formula	case	theory	remark	result
surface reaction SiH$_{4}$* + Br* → SiH$_{3}$* + HBr* on an Mo/Si-terminated tetragonal MoSi$_{2}$(110) slab	-	harmonic transition-state theory on rev-vdW-DF2	this method missed its lab check on barriers	log10 of the forward rate constant in s⁻¹ (200 °C, per site at unit coverages) -0.5; log10 of the forward rate constant in s⁻¹ (300 °C, per site at unit coverages) 1.9; log10 of the forward rate constant in s⁻¹ (400 °C, per site at unit coverages) 3.5; log10 of the backward rate constant in s⁻¹ (300 °C, per site at unit coverages) 12.8
the reaction CO2* → CO* + O* on Si-terminated tetragonal WSi2(112) precovered with 12.9 O per nm²	1.24 nm² cell	harmonic transition-state theory on RPBE//rev-vdW-DF2	the surface itself rearranges; the layer rearranges into a higher form than its reference, and a lower one may exist; may include a further rebuilding of the surface; the reactant is unbound in this method, so this means little	log10 of the forward rate constant in s⁻¹ (200 °C) 0.5; log10 of the forward rate constant in s⁻¹ (300 °C) 2.9; log10 of the forward rate constant in s⁻¹ (400 °C) 4.5
CHCHCCH* → CHCCHC* + H* on Rh(100)	-	harmonic transition-state theory on RPBE//rev-vdW-DF2	-	log10 of the forward rate constant in s⁻¹ (200 °C) 6.5; log10 of the forward rate constant in s⁻¹ (300 °C) 7.7; log10 of the forward rate constant in s⁻¹ (400 °C) 8.5; log10 of the backward rate constant in s⁻¹ (300 °C, per site at unit coverages) 7.4
the reaction SiFN(CH3)2* → N(CH3)2* + SiF* on Si-terminated HfSi(210) (axes b < c < a)	-	harmonic transition-state theory on RPBE//rev-vdW-DF2	the saddle has no imaginary mode on a rigid slab	log10 of the forward rate constant in s⁻¹ (200 °C) 4.4; log10 of the forward rate constant in s⁻¹ (300 °C) 6.2; log10 of the forward rate constant in s⁻¹ (400 °C) 7.4; log10 of the backward rate constant in s⁻¹ (300 °C, per site at unit coverages) 10.9